Computed values

| Compound | Symmetry | Method | ΔHf [eV atom⁻¹] |
|---|---|---|---|
| Ir₂CsS₄ | Pm | r2SCAN+rVV10 | -0.68 |
| GaB₄As₅ | C2 | r2SCAN+rVV10 | -0.09 |